crystal & case & functional & remark & log10 of the uptake rate ratio of Mo(110) to Si3N4 at 250 °C & log10 of the uptake rate ratio of Mo(110) to Si3N4 at 400 °C \\
\hline
clean Mo(110) vs. a-Si3N4, σ(NH2) = 4.3 nm⁻², σ(NH) = 4.3 nm⁻² & initial uptake of MoCl5 after the inhibitor benzaldehyde (100 Pa; a layer with a one-molecule gap in each cell wherever it stays), precursor partial pressure 10 Pa & transition-state theory on rev-vdW-DF2//r2SCAN+rVV10 (no better than guessing on published processes) & this method missed its lab check on sticking probabilities; first steps on ideal surfaces, not a film's selectivity; one patch of a glass that a learned potential made; the slab has a lower form; this approach missed its lab check on selectivity; uptake on Mo(110) may be too high; uptake on Si3N4 may be too high & 0.0 & 0.5 \\